DFT results

crystal  symmetry  case  theory  remark  result
SrPbCdO4  Pmc21  -  r²SCAN  -  shear elastic modulus 52 GPa; tensile modulus 136 GPa
hexagonal La(0001) covered by Mg(0001)  -  -  r²SCAN+rVV10  -  work of separation 1.52 J/m2; shortest nearest-neighbour distance across the interface 3.18 Å; contact potential difference Φ(film) − Φ(substrate) 0.485 eV
a-SiO2/(Ba,Cs)O_x/a-HfO2 (Ba:Cs = 75:25 in the interlayer)  -  -  r²SCAN  a learned potential made the glass  threshold voltage shift -1.54 V; increase in total thickness (Δd) 3.31 Å; ΔE per cation vs. crystalline oxide -1.47 eV
Rb2TeCl6(111) covered by TiS2(0001)  -  -  r²SCAN+rVV10  -  work of separation 0.228 J/m2; shortest nearest-neighbour distance across the interface 3.35 Å; interface dipole barrier 0.170 eV
Pa2HfSiN2  P63/mmc  -  r²SCAN  -  ΔH_f -1.24 eV atom⁻¹
film of Na2O(111) on CsBr(110)  -  -  r²SCAN+rVV10 with HSE06 band edges  -  barrier height for holes going from the film to the substrate 1.79 eV; barrier height for electrons going from the substrate to the film -0.185 eV
MgPd2  I4/mmm  partner: Cu(001), face: (0 0 1)  r²SCAN  -  r²SCAN adhesion energy per unit area on copper (001) 2.62 J/m2
C2/c BiVO4(010) on Pbcm TlF(100), fit 2  -  -  r²SCAN+rVV10 with HSE06 band edges  -  barrier height for holes going from the film to the substrate -1.27 eV; barrier height for electrons going from the substrate to the film -1.62 eV